Computed values

Task: estimate the BLYP result for Li on the Mg site (Li_Mg) in ZnMgGe2O6 in R3, No. 146 (1 in every 4 substituted).
Answer: net spin moment of the cell 0.996 μB and largest spin moment on one atom 0.064 μB

Q: What does PBEsol give for intermetallic BaAl4 in I4/mmm, No. 139?
A: The density of states within about 0.2 eV of the Fermi level is 0.276 states/eV per atom.

Task: estimate the r2SCAN result for the Sn2SSe (1 0 0) surface in Pmn21, No. 31 (film thickness 8.2 Å).
Answer: calculated smallest direct gap 1.232 eV

Task: estimate the MACE-MPA-0 (machine-learned potential) result for Ir on the Co site (Ir_Co) in intermetallic CoNi in P-6m2, No. 187 (1 in every 18 substituted).
Answer: substitution energy 0.19 eV